amorphous InGaZnO4, O atom (bonded to 3 In and 1 Ga; 2.93 Å from the defect) at interstitial H (charge +1; as a hydroxyl; nearest metals In at 2.5 Å, Ga at 2.5 Å, Zn at 2.5 Å, In at 2.5 Å and In at 3.0 Å) / r2SCAN (remark: not checked against measurements; a learned potential made the glass; without the cell's charged background, about 0.2 eV higher per unit of positive charge; with the core hole its sign may differ) / initial-state O 1s binding energy relative to the average for oxygen in the defect-free film: 0.39 eV / initial-state O 1s core-level binding energy shift relative to the same atom in the defect-free structure: 0.19 eV